DFT results

Formula & Case & Method & Remark & Film thickness from the topmost atom of the uncoated substrate to the topmost atom of the monolayer, ignoring hydrogen [Å] \\
\hline
clean Ta(110) & ordered monolayer of the carboxylic acid C7H5F9O2 (R-COOH → RCOO* + ½ H2, R = 1H,1H,2H,2H-perfluorohexyl), 2.61 molecules/nm², 1 per cell & rev-vdW-DF2 & this kind of calculation missed its lab check; a carboxylate has bent over, and binds through its carbon too & 7.8 \\
bare (101) surface of anatase TiO2 & ordered monolayer of the phosphonic acid C6H6F9O3P (R-PO(OH)2 → RPO3H* + H*, R = 1H,1H,2H,2H-perfluorohexyl, H* on a surface anion), 3.45 molecules/nm², 2 per cell & rev-vdW-DF2 & this kind of calculation missed its lab check & 9.9 \\